First-principles data

| Formula | Symmetry | Method | L* value | CIELAB a* | CIE 1976 b* coordinate | Chroma C* |
|---|---|---|---|---|---|---|
| Ag2In8Ga3 | Cmmm | r2SCAN | 93 | 0.00 | 0.00 | 0.00 |